Simulation summary

Rb2Bi2O5 [P4/mmm]
functional: r2SCAN+rVV10
ω_p,b: 5.12 eV
ħω_p,c: 0.71 eV
largest plasma energy ħω_p along any direction: 5.12 eV

Ba2TaS4 [I4/mmm]
functional: r2SCAN+rVV10
ω_p,b: 3.19 eV
ħω_p,c: 0.29 eV
largest plasma energy ħω_p along any direction: 3.19 eV

Ba3Zn2As4 [C2/m]
functional: r2SCAN+rVV10
ω_p,b: 1.12 eV
ħω_p,c: 1.22 eV
largest plasma energy ħω_p along any direction: 1.22 eV